Simulation summary

Al$_2$TiTe$_5$ [Cmcm] was studied in r2SCAN+rVV10, where its calculated E$_g$ equals 0.00 eV.

Within r2SCAN+rVV10, Fe$_2$SBr$_2$ [C2/m] is found to have a calculated E$_g$ of 0.11 eV.

CaMgTe$_2$ [R-3m] was studied in hybrid DFT (HSE06), where its calculated E$_g$ equals 2.38 eV.

Within hybrid DFT (HSE06), TiMoCo2Ge2 [Pmn21] is found to have a calculated E$_g$ of 0.00 eV.